We ran a mean-field microkinetic model on optB88-vdW//rev-vdW-DF2 (worse than guessing on published processes) on thermal ALD of TiAl on Al-terminated γ-TiAl(110) from Ti(N(CH3)2)2Cl2, then AlCl3, then H2 (doses: 10 Pa for 2 s then 100 Pa for 10 s then 100 Pa for 10 s, with 5 s purges) (remark: this model missed its lab check; growth from the precursor alone may be false; the model has no sink for the precursor's carbon, so any that stays limits growth; saturation is unsure, as dense layers rebuild the surface; etching, with solid TiC favoured; that may be false, as this functional puts deposition too far uphill; the amount may depend on the film's assumed reach; not yet steady) and found that its net Al growth per cycle (300 °C) is -3.7 atoms/nm² and its net Ti growth per cycle (300 °C) is -3.7 atoms/nm².
When thermal ALD of RhAl on Al/Rh-terminated RhAl(110) using RhF₆, Al(CH₃)₃ and H₂ in sequence (doses: 10 Pa for 2 s then 100 Pa for 10 s then 100 Pa for 10 s, with 5 s purges) is calculated with a mean-field microkinetic model on optB88-vdW//rev-vdW-DF2 (worse than guessing on published processes) (remark: this model missed its lab check; saturation is unsure, as dense layers rebuild the surface; self-limited growth, off the film's composition, with solid AlF3 favoured), the net Al growth per cycle (300 °C) is 0.067 atoms/nm².
We ran a mean-field microkinetic model on RPBE//rev-vdW-DF2 (worse than guessing on published processes) on thermally driven ALD of NiAl on (100)-oriented, Al-terminated NiAl with the pulse sequence Ni(CH2CHCH2)Cp → Al(C₂H₅)₃ (doses: 10 Pa for 2 s then 100 Pa for 10 s, with 5 s purges) (remark: this model missed its lab check; growth from the precursor alone may be false; the precursor already loosens a ligand as it lands; the model has no sink for the precursor's carbon, so any that stays limits growth; no growth of NiAl, with solid C favoured; that may be false, as this functional puts deposition too far uphill; the co-reactant alone keeps depositing its own metal) and found that its net Al growth per cycle (200 °C) is 0.00 atoms/nm², its net Ni growth per cycle (200 °C) is 0.00 atoms/nm², its net Al growth per cycle (300 °C) is 0.015 atoms/nm², its net Ni growth per cycle (300 °C) is 0.015 atoms/nm², its net Al growth per cycle (400 °C) is 0.00 atoms/nm² and its net Ni growth per cycle (400 °C) is 0.00 atoms/nm².
When thermal ALD of RuAl on Al-terminated RuAl(100) from Ru(Me-amd)2(CO)2, then Al(N(CH3)2)3, then H2 (doses: 10 Pa for 2 s then 100 Pa for 10 s then 100 Pa for 10 s, with 5 s purges, Me-amd: N,N'-dimethylacetamidinate) is calculated with a mean-field microkinetic model on optB88-vdW//rev-vdW-DF2 (worse than guessing on published processes) (remark: this model missed its lab check; depends on steps whose barriers are unknown; growth from the precursor alone may be false; the precursor already loosens a ligand as it lands; the model has no sink for the precursor's carbon, so any that stays limits growth; the cycles deposit an excess of the co-reactant's metal, with solid C favoured; the co-reactant alone keeps depositing its own metal; not yet steady), the net Al growth per cycle (300 °C) is 5.4 atoms/nm².
We ran a mean-field microkinetic model on RPBE//rev-vdW-DF2 (worse than guessing on published processes) on thermal ALD of CuAl on Al/Cu-terminated η2-CuAl(001) (axes b < c < a) from [CuI]3, then AlI3, then H2 (doses: 10 Pa for 2 s then 100 Pa for 10 s then 100 Pa for 10 s, with 5 s purges) (remark: this model missed its lab check; growth may be false or begin too cold, as the functionals may put it too far downhill; growth from the precursor alone may be false; etching; the amount may depend on the film's assumed reach) and found that its net Al growth per cycle (400 °C) is -7.5 atoms/nm² and its net Cu growth per cycle (400 °C) is -7.5 atoms/nm².
We ran a mean-field microkinetic model on r²SCAN+rVV10//rev-vdW-DF2 (worse than guessing on published processes) on a thermal (non-plasma) ALD process for Ni₂Al₃ on Al-terminated Ni₂Al₃(101̄1) with sequential allyl(cyclopentadienyl)nickel, AlI₃ and H₂ exposures (doses: 10 Pa for 2 s then 100 Pa for 10 s then 100 Pa for 10 s, with 5 s purges) (remark: this model missed its lab check; growth from the precursor alone may be false; the model has no sink for the precursor's carbon, so any that stays limits growth; no growth of Ni2Al3, with solid C favoured; that may be false, as this functional puts deposition too far uphill; not yet steady) and found that its net Al growth per cycle (400 °C) is -0.0059 atoms/nm² and its net Ni growth per cycle (400 °C) is 0.00 atoms/nm².
We ran a mean-field microkinetic model on RPBE//rev-vdW-DF2 (worse than guessing on published processes) on thermal ALD of CuAl2 on Al/Cu-terminated θ-CuAl2(101) from Cu(hfac)2, then Al(CH3)3 (doses: 10 Pa for 2 s then 100 Pa for 10 s, with 5 s purges, hfac: hexafluoroacetylacetonate) (remark: this model missed its lab check; the precursor already loosens a ligand as it lands; the model has no sink for the precursor's carbon, so any that stays limits growth; saturation is unsure, as dense layers rebuild the surface; no growth of CuAl2, with solid C favoured; that may be false, as this functional puts deposition too far uphill; the co-reactant alone keeps depositing its own metal) and found that its net Al growth per cycle (300 °C) is 0.00 atoms/nm², its net Cu growth per cycle (300 °C) is 0.00 atoms/nm², its net Al growth per cycle (400 °C) is 0.00 atoms/nm² and its net Cu growth per cycle (400 °C) is 0.00 atoms/nm².